Computed values

Within PBE+D3(BJ), a sheet of monoclinic molybdenum(IV) telluride (2 ML) is found to have a cleaving energy of 0.62 J/m^2.
Within PBE+D3(BJ), a sheet of GaTeCl [Pnnm, No. 58] (2 ML) is found to have a cleaving energy of 0.27 J/m^2.
Within PBE+D3(BJ), a sheet of ordered InSe0.5S0.5 [C2/m, No. 12] (2 ML) is found to have a cleaving energy of 0.54 J/m^2.
Within LDA, a sheet of MgH4ZnO4 [P2/m, No. 10] (layer number N = 1) is found to have a cleaving energy of 1.00 J/m^2.